Simulation summary

## substitutionally Mo-doped Zn<sub>2</sub>SnO<sub>4</sub> (P<sub>4122</sub>) (6.25% of Zn sites, 1.5×10²¹ cm⁻³), uncharged dopants in a regular array, each next to 6 oxygen atoms, r2SCAN lattice as before doping, SOC ignored
TASK on r2SCAN geometries results
remark: not checked against measurements
centroid of the majority-spin Mo d resonance in the conduction band, measured from the valence band maximum: 6.00 eV
low-energy edge of the majority-spin molybdenum d level in the conduction band, referenced to the valence band top: 5.67 eV
top of the majority-spin Mo d level in the conduction band above the valence band edge: 6.51 eV
majority-channel occupation of the conduction-band Mo d level: 0.0 %
Mo contribution to the Mo d level in the conduction band, majority-spin channel: 40 %